DFT results

RhSi in Pnma, stoichiometric crystal by PBEsol + transition-state theory with r2SCAN vibrations (remark: the same calculation in r2SCAN missed its lab check on diffusion in compounds; a lower path may exist) -> Arrhenius activation energy of the b-axis net-transport diffusion coefficient (not the tracer one) of Rh at 300 °C 4.03 eV, log₁₀(Db / cm² s⁻¹) for net Rh transport at 100 °C (non-tracer) -54.1, log₁₀(Db / cm² s⁻¹) for net Rh transport at 300 °C (non-tracer) -35.1, log₁₀(Db / cm² s⁻¹) for net Rh transport at 400 °C (non-tracer) -29.8
Rh2Si in Pnma, #62, 0.2 atomic percent excess rhodium by PBEsol + transition-state theory with r2SCAN vibrations (remark: the same calculation in r2SCAN missed its lab check on diffusion in compounds; a lower path may exist) -> Arrhenius activation energy of the b-axis net-transport diffusion coefficient (not the tracer one) of Rh at 300 °C 3.07 eV, log₁₀(Db / cm² s⁻¹) for net Rh transport at 100 °C (non-tracer) -42.1, log₁₀(Db / cm² s⁻¹) for net Rh transport at 300 °C (non-tracer) -27.6, log₁₀(Db / cm² s⁻¹) for net Rh transport at 400 °C (non-tracer) -23.6